Simulation summary

According to r2SCAN+rVV10, GaSe2 (Pm) has an elastic constant (C46) of -1.8 GPa.

At the r2SCAN+U level, CoV5P6O24 (P1) shows an elastic constant (C24) of -12.9 GPa, an elastic constant (C25) of 5.1 GPa, an elastic constant (C26) of -32.8 GPa, an elastic constant (C34) of -11.4 GPa, an elastic constant (C35) of -20.0 GPa and an elastic constant (C36) of -4.2 GPa.

At the r2SCAN level, Bi6ZnO16S2 (C2) shows an elastic constant (C46) of -2.9 GPa.

According to r2SCAN, GaTh2 (I4/mcm) has an elastic constant (C11) of 114 GPa, an elastic constant (C12) of 54.7 GPa, an elastic constant (C13) of 57.2 GPa, an elastic constant (C33) of 92.1 GPa, an elastic constant (C44) of 40.4 GPa and an elastic constant (C66) of 38.0 GPa.

At the r2SCAN level, Cr5CsSe8 (C2/m) shows an elastic constant (C11) of 96.2 GPa, an elastic constant (C12) of 29.5 GPa, an elastic constant (C13) of 29.3 GPa, an elastic constant (C22) of 120 GPa, an elastic constant (C23) of 30.7 GPa and an elastic constant (C33) of 90.2 GPa.

According to r2SCAN, Ga2Pd2YCa (P-3m1) has an elastic constant (C11) of 133 GPa, an elastic constant (C12) of 89.2 GPa, an elastic constant (C13) of 51.3 GPa, an elastic constant (C33) of 70.2 GPa, an elastic constant (C44) of 29.3 GPa and an elastic constant (C14) of 1.3 GPa.

According to r2SCAN, AlAu3Ag2 (Cmmm) has an elastic constant (C44) of 43.1 GPa, an elastic constant (C55) of 54.3 GPa and an elastic constant (C66) of 5.3 GPa.

According to r2SCAN, YLa2C6 (C2/m) has an elastic constant (C11) of 242 GPa, an elastic constant (C12) of 41.4 GPa, an elastic constant (C13) of 110 GPa, an elastic constant (C22) of 147 GPa, an elastic constant (C23) of 67.4 GPa and an elastic constant (C33) of 132 GPa.

According to r2SCAN, Al8Cu4Mg (I4/mmm) has an elastic constant (C11) of 180 GPa, an elastic constant (C12) of 80.7 GPa, an elastic constant (C13) of 61.6 GPa, an elastic constant (C33) of 200 GPa, an elastic constant (C44) of 53.8 GPa and an elastic constant (C66) of 65.0 GPa.

According to r2SCAN, Sc6SbSe5 (C2/m) has an elastic constant (C11) of 139 GPa, an elastic constant (C12) of 47.4 GPa, an elastic constant (C13) of 63.8 GPa, an elastic constant (C22) of 140 GPa, an elastic constant (C23) of 63.4 GPa and an elastic constant (C33) of 124 GPa.

At the r2SCAN level, TiMn2Se4 (Cm) shows an elastic constant (C11) of 83.3 GPa, an elastic constant (C12) of 29.3 GPa, an elastic constant (C13) of 31.8 GPa, an elastic constant (C22) of 111 GPa, an elastic constant (C23) of 32.3 GPa and an elastic constant (C33) of 89.5 GPa.

According to r2SCAN+rVV10, SmNaCs2Cl6 (Fm-3m) has an elastic constant (C11) of 50.6 GPa, an elastic constant (C12) of 10.7 GPa and an elastic constant (C44) of 10.3 GPa.

According to r2SCAN, RhSrGe2 (Cmcm) has an elastic constant (C11) of 126 GPa, an elastic constant (C12) of 52.4 GPa, an elastic constant (C13) of 54.6 GPa, an elastic constant (C22) of 153 GPa, an elastic constant (C23) of 87.1 GPa and an elastic constant (C33) of 112 GPa.

According to r2SCAN+rVV10, SrAgScTe3 (Cmcm) has an elastic constant (C11) of 87.4 GPa, an elastic constant (C12) of 32.5 GPa, an elastic constant (C13) of 24.4 GPa, an elastic constant (C22) of 69.4 GPa, an elastic constant (C23) of 25.8 GPa and an elastic constant (C33) of 79.9 GPa.

According to r2SCAN+rVV10, C10H16Cl2N4O8 (P-1) has an elastic constant (C45) of -2.4 GPa, an elastic constant (C46) of 0.6 GPa and an elastic constant (C56) of -0.9 GPa.

At the r2SCAN+rVV10 level, C24H46Cl2P2Pd (P-1) shows an elastic constant (C45) of -1.8 GPa, an elastic constant (C46) of 2.0 GPa and an elastic constant (C56) of -1.7 GPa.